First-principles data

ZrWN2O2 (Pc) by DFT (PBEsol) (remark: doubtful) => harmonic mean of the directional hole effective masses 1.424 mₑ
tetragonal Al₄Sb₂AsP (P4̄2m, tetragonal) by DFT (PBEsol) => harmonic mean of the directional hole effective masses 0.210 mₑ, shear modulus (VRH average) 34.79 GPa, E_VRH 88.48 GPa, highest Γ-point phonon frequency of the simulation cell 371.4 cm⁻¹, mixing energy relative to Al₄As₃P and Al₄Sb₃P in the P4̄3m structure 18.78 meV atom⁻¹
monoclinic InGaAlAs₃ (Pm, monoclinic) by DFT (PBEsol) => harmonic mean of the directional hole effective masses 0.085 mₑ
3R-MoS2 (R3m), sheet, 3 layers by DFT-LDA => harmonic mean of the directional hole effective masses 0.849 mₑ